formula & symmetry & case & method & remark & result \\
\hline
4H-SiC & - & Au_Si, hexagonal Si site, spin moment 1 μB in charge state -2 and 0 μB in charge state -3 & HISS & such values missed their lab check & vertical luminescence energy for conduction-band electron capture, initial defect charge -2 0.41 eV; vertical electron photoionization energy of the defect in charge state -3 0.98 eV; vertical PL energy, valence band hole captured by the defect at q = -3 2.71 eV; E_abs for hole photoemission to the valence band from q = -2 (vertical) 3.27 eV \\
monoclinic HfO2 & P21/c & Au on Hf's site, net spin 0 μB at charge -1 and 1 μB at charge -2 & r²SCAN & the host also self-traps holes; such energies were too low in their lab check & vertical PL energy, valence band hole captured by the defect at q = -2 1.51 eV; E_abs for hole photoemission to the valence band from q = -1 (vertical) 3.91 eV \\
diamond cubic Si & Fd-3m & interstitial Re, net spin 1 μB at charge 0 and 2 μB at charge -1 & DD-r2SCAN & the spin is unsure; such values missed their lab check & vertical luminescence energy for conduction-band electron capture, initial defect charge 0 0.12 eV; vertical electron photoionization energy of the defect in charge state -1 0.16 eV; vertical PL energy, valence band hole captured by the defect at q = -1 0.98 eV; E_abs for hole photoemission to the valence band from q = 0 (vertical) 1.03 eV \\
β-Si3N4 & - & S_N, 3-coordinate N site, mean N–Si bond length 1.73 Å, spin-only moments 1 μB (charge 0) and 0 μB (charge -1) & HSE06 & one charge is never the lowest (negative U); such energies were too low in their lab check & vertical luminescence energy for conduction-band electron capture, initial defect charge 0 0.73 eV; vertical electron photoionization energy of the defect in charge state -1 3.39 eV; vertical PL energy, valence band hole captured by the defect at q = -1 2.38 eV; E_abs for hole photoemission to the valence band from q = 0 (vertical) 5.04 eV \\
alpha-quartz SiO2 & P3221 & O_i–H_i center, N↑ − N↓ equivalent to 1 μB at q = 0 and 0 μB at q = -1, higher-lying local minimum at q = 0 & HISS & such values missed their lab check & vertical luminescence energy for conduction-band electron capture, initial defect charge 0 2.46 eV; vertical electron photoionization energy of the defect in charge state -1 7.82 eV; vertical PL energy, valence band hole captured by the defect at q = -1 1.15 eV; E_abs for hole photoemission to the valence band from q = 0 (vertical) 6.51 eV \\
wurtzite GaN & P63mc & N on Ga's site, net spin 1 μB at charge +1 and 0 μB at charge 0 & DD-r2SCAN & such values missed their lab check & vertical luminescence energy for conduction-band electron capture, initial defect charge +1 0.94 eV; vertical electron photoionization energy of the defect in charge state 0 2.30 eV; vertical PL energy, valence band hole captured by the defect at q = 0 1.39 eV; E_abs for hole photoemission to the valence band from q = +1 (vertical) 2.75 eV \\